Task: estimate the DFT-PBE result for a two-dimensional crystal of FeCrO<sub>4</sub> (+3% uniaxial strain in its plane, at right angles to a shortest lattice vector).
Answer: work function 7.01 eV

Task: estimate the DFT-PBEsol result for a two-dimensional crystal of NbSnSe<sub>4</sub> (remark: doubtful).
Answer: work function 5.36 eV